Calculated properties

LAK on r2SCAN geometries predicts that the 90 O atoms in amorphous gallium zinc oxide with an atomic Ga:Zn ratio of 1:1 (defect-free, quenched sample 3) (remark: such values missed their lab check; a learned potential made the glass) has a mean size of the quadrupole coupling C_Q of ¹⁷O (over all) of 3.95 MHz, a mean size of the quadrupole coupling C_Q of ¹⁷O (over the 63 bonded to 3 metals) of 4.60 MHz and a mean size of the quadrupole coupling C_Q of ¹⁷O (over the 27 bonded to 4 metals) of 2.43 MHz.
LAK on r2SCAN geometries predicts that the 81 O atoms in amorphous indium zinc oxide with an atomic In:Zn ratio of 1:3 (defect-free, quenched sample 7) (remark: such values missed their lab check; a learned potential made the glass) has a mean size of the quadrupole coupling C_Q of ¹⁷O (over all) of 2.42 MHz, a mean size of the quadrupole coupling C_Q of ¹⁷O (over the 7 bonded to 3 metals) of 3.56 MHz and a mean size of the quadrupole coupling C_Q of ¹⁷O (over the 72 bonded to 4 metals) of 2.33 MHz.
LAK on r2SCAN geometries gives the 99 O atoms in non-crystalline In–Ga–Zn oxide with [In]:[Ga]:[Zn] = 1:2:1 (defect-free, quenched sample 8) (remark: such values missed their lab check; a learned potential made the glass) a mean size of the quadrupole coupling C_Q of ¹⁷O (over all) of 3.69 MHz, a mean size of the quadrupole coupling C_Q of ¹⁷O (over the 55 bonded to 3 metals) of 4.72 MHz and a mean size of the quadrupole coupling C_Q of ¹⁷O (over the 43 bonded to 4 metals) of 2.35 MHz.
r²SCAN gives non-crystalline In–Ga–Zn oxide with [In]:[Ga]:[Zn] = 2:1:2 (defect-free) (remark: such values missed their lab check; a learned potential made the glass) a mean size of the quadrupole coupling C_Q of ¹⁷O (mean over 7 quenched samples) of 3.24 MHz, a mean size of the quadrupole coupling C_Q of ¹⁷O (lowest of 7 quenched samples) of 3.04 MHz, a mean size of the quadrupole coupling C_Q of ¹⁷O (highest of 7 quenched samples) of 3.42 MHz, a scatter (1σ) of the mean size of the quadrupole coupling C_Q of ¹⁷O (over 7 quenched samples) of 0.15 MHz, a mean size of the quadrupole coupling C_Q of ⁶⁷Zn (mean over 7 quenched samples) of 20.7 MHz and a mean size of the quadrupole coupling C_Q of ⁶⁷Zn (lowest of 7 quenched samples) of 18.7 MHz.
r2SCAN with semicore states predicts that amorphous In-Zn oxide (In:Zn = 2:1) (defect-free) (remark: such values missed their lab check; a learned potential made the glass) has a mean size of the quadrupole coupling C_Q of ¹⁷O (mean over 8 quenched samples) of 2.75 MHz, a mean size of the quadrupole coupling C_Q of ¹⁷O (lowest of 8 quenched samples) of 2.61 MHz, a mean size of the quadrupole coupling C_Q of ¹⁷O (highest of 8 quenched samples) of 2.94 MHz, a scatter (1σ) of the mean size of the quadrupole coupling C_Q of ¹⁷O (over 8 quenched samples) of 0.10 MHz, a mean size of the quadrupole coupling C_Q of ⁶⁷Zn (mean over 8 quenched samples) of 21.5 MHz and a mean size of the quadrupole coupling C_Q of ⁶⁷Zn (lowest of 8 quenched samples) of 20.2 MHz.
LAK on r2SCAN geometries gives the 102 O atoms in amorphous In-Ga-Zn oxide (In:Ga:Zn = 4:1:1) (defect-free, quenched sample 5) (remark: such values missed their lab check; a learned potential made the glass) a mean size of the quadrupole coupling C_Q of ¹⁷O (over all) of 2.94 MHz, a mean size of the quadrupole coupling C_Q of ¹⁷O (over the 37 bonded to 3 metals) of 4.20 MHz, a mean size of the quadrupole coupling C_Q of ¹⁷O (over the 61 bonded to 4 metals) of 2.26 MHz and a mean size of the quadrupole coupling C_Q of ¹⁷O (over the 4 bonded to 5 metals) of 1.63 MHz.
LAK on r2SCAN geometries gives the 108 O atoms in amorphous In-Ga oxide (In:Ga = 1:1) (defect-free, quenched sample 5) (remark: such values missed their lab check; a learned potential made the glass) a mean size of the quadrupole coupling C_Q of ¹⁷O (over all) of 4.09 MHz, a mean size of the quadrupole coupling C_Q of ¹⁷O (over the 80 bonded to 3 metals) of 4.58 MHz and a mean size of the quadrupole coupling C_Q of ¹⁷O (over the 27 bonded to 4 metals) of 2.72 MHz.
r2SCAN with semicore states gives the 90 O atoms in non-crystalline In–Ga–Zn oxide with [In]:[Ga]:[Zn] = 1:1:2 (defect-free, quenched sample 8) (remark: such values missed their lab check; a learned potential made the glass) a mean size of the quadrupole coupling C_Q of ¹⁷O (over all) of 3.49 MHz, a mean size of the quadrupole coupling C_Q of ¹⁷O (over the 39 bonded to 3 metals) of 4.59 MHz and a mean size of the quadrupole coupling C_Q of ¹⁷O (over the 51 bonded to 4 metals) of 2.64 MHz.